Computed values

At the r2SCAN level, Am3O4Br [Cmcm, no. 63] shows a magnetic moment of 2.25 μB/atom.